Calculated properties

When AlScSi in P-62m, hexagonal is calculated with Meep, on r2SCAN, the contrast of the reticle's dense line/space pattern is 91.6 % and the best focus (BF) difference between two pitches on the photomask is 11.4 nm.
When Mn2Si2Y in I4/mmm, tetragonal is calculated with Meep, on r2SCAN, the contrast of the reticle's dense line/space pattern is 97.1 % and the best focus (BF) difference between two pitches on the photomask is 5.7 nm.
When delta′-Al3Li in Pm-3m, cubic is calculated with Meep, on r2SCAN, the contrast of the reticle's dense line/space pattern is 94.3 % and the best focus (BF) difference between two pitches on the photomask is 19.8 nm.
When Sc6Mg2N in Fm-3m is calculated with Meep, on r2SCAN, the contrast of the reticle's dense line/space pattern is 94.1 % and the best focus (BF) difference between two pitches on the photomask is 11.1 nm.
When Fe4Co5 in I4/mmm is calculated with Meep, on r2SCAN, the contrast of the reticle's dense line/space pattern is 95.1 % and the best focus (BF) difference between two pitches on the photomask is 12.6 nm.
We ran Meep, on r2SCAN+rVV10 on BiMgZr in P4/nmm, tetragonal and found that its contrast of the reticle's dense line/space pattern is 91.8 % and its best focus (BF) difference between two pitches on the photomask is 12.9 nm.
When GaIrO4 in I41md, tetragonal is calculated with Meep, on r2SCAN, the contrast of the reticle's dense line/space pattern is 99.9 % and the best focus (BF) difference between two pitches on the photomask is 11.3 nm.
We ran Meep, on r2SCAN on OZn2Zr4 in C2/m, monoclinic and found that its contrast of the reticle's dense line/space pattern is 96.1 % and its best focus (BF) difference between two pitches on the photomask is 6.8 nm.
We ran Meep, on r2SCAN on Ti4AgIn in Cmmm and found that its contrast of the reticle's dense line/space pattern is 92.4 % and its best focus (BF) difference between two pitches on the photomask is 11.7 nm.
We ran Meep, on r2SCAN on C15 TiCo2 in Fd-3m and found that its contrast of the reticle's dense line/space pattern is 92.6 % and its best focus (BF) difference between two pitches on the photomask is 14.3 nm.
We ran Meep, on r2SCAN on MoRu2 in Cmcm and found that its contrast of the reticle's dense line/space pattern is 90.8 % and its best focus (BF) difference between two pitches on the photomask is 14.4 nm.
We ran Meep, on r2SCAN on NV2 in P-3m1, trigonal and found that its contrast of the reticle's dense line/space pattern is 94.1 % and its best focus (BF) difference between two pitches on the photomask is 9.7 nm.
We ran Meep, on r2SCAN+rVV10 on Bi2SrZn in Cmcm, orthorhombic and found that its contrast of the reticle's dense line/space pattern is 92.9 % and its best focus (BF) difference between two pitches on the photomask is 16.2 nm.
We ran Meep, on r2SCAN on CaHgSr3 in Cm, monoclinic and found that its contrast of the reticle's dense line/space pattern is 95.6 % and its best focus (BF) difference between two pitches on the photomask is 16.6 nm.
We ran Meep, on r2SCAN on Ge6Ir2Pr3Sr in P6/mmm, hexagonal and found that its contrast of the reticle's dense line/space pattern is 93.7 % and its best focus (BF) difference between two pitches on the photomask is 8.0 nm.
We ran Meep, on r2SCAN on Ge4Hf4ScTa in P4/m, tetragonal and found that its contrast of the reticle's dense line/space pattern is 94.5 % and its best focus (BF) difference between two pitches on the photomask is 5.3 nm.
When BaCo2GdO5 in P4/mmm, tetragonal is calculated with Meep, on r2SCAN, the contrast of the reticle's dense line/space pattern is 99.9 % and the best focus (BF) difference between two pitches on the photomask is 15.9 nm.
We ran Meep, on r2SCAN on Nb3Mo5 in Im-3m and found that its contrast of the reticle's dense line/space pattern is 90.2 % and its best focus (BF) difference between two pitches on the photomask is 14.1 nm.
We ran Meep, on r2SCAN on GaTi2W in P4/mmm, tetragonal and found that its contrast of the reticle's dense line/space pattern is 91.6 % and its best focus (BF) difference between two pitches on the photomask is 11.3 nm.
When C4MoNTi4 in R-3m, rhombohedral is calculated with Meep, on r2SCAN, the contrast of the reticle's dense line/space pattern is 95.0 % and the best focus (BF) difference between two pitches on the photomask is 5.5 nm.
When NTaZr in P4/nmm, tetragonal is calculated with Meep, on r2SCAN, the contrast of the reticle's dense line/space pattern is 96.6 % and the best focus (BF) difference between two pitches on the photomask is 4.9 nm.
When LaNi2ScSi2 in P-3m1, trigonal is calculated with Meep, on r2SCAN, the contrast of the reticle's dense line/space pattern is 94.3 % and the best focus (BF) difference between two pitches on the photomask is 8.1 nm.
We ran Meep, on r2SCAN+rVV10 on Cu3Rh2 in R-3m, rhombohedral and found that its contrast of the reticle's dense line/space pattern is 93.6 % and its best focus (BF) difference between two pitches on the photomask is 13.2 nm.
When Al2B2Fe2Pd in Cmmm, orthorhombic is calculated with Meep, on r2SCAN, the contrast of the reticle's dense line/space pattern is 97.2 % and the best focus (BF) difference between two pitches on the photomask is 5.5 nm.
When GaPt2Zn in P4/mmm, tetragonal is calculated with Meep, on r2SCAN+rVV10, the contrast of the reticle's dense line/space pattern is 97.2 % and the best focus (BF) difference between two pitches on the photomask is 5.5 nm.
When Nd5Pb2Sn2 in Cmce, orthorhombic is calculated with Meep, on r2SCAN, the contrast of the reticle's dense line/space pattern is 92.5 %.
We ran Meep, on r2SCAN on AuGaY in Pnma, orthorhombic and found that its contrast of the reticle's dense line/space pattern is 93.2 % and its best focus (BF) difference between two pitches on the photomask is 10.2 nm.
When Ni2Si2Zn in P-3m1, trigonal is calculated with Meep, on r2SCAN, the contrast of the reticle's dense line/space pattern is 92.8 % and the best focus (BF) difference between two pitches on the photomask is 7.1 nm.
We ran Meep, on r2SCAN on Ti2Nb5Mo4 in C2/m and found that its contrast of the reticle's dense line/space pattern is 90.9 % and its best focus (BF) difference between two pitches on the photomask is 14.3 nm.
We ran Meep, on r2SCAN with the gap of HSE06 on rock-salt InN in Fm-3m and found that its contrast of the reticle's dense line/space pattern is 95.4 % and its best focus (BF) difference between two pitches on the photomask is 4.4 nm.
When Ir2Mn in Cm, monoclinic is calculated with Meep, on r2SCAN, the contrast of the reticle's dense line/space pattern is 92.5 % and the best focus (BF) difference between two pitches on the photomask is 11.7 nm.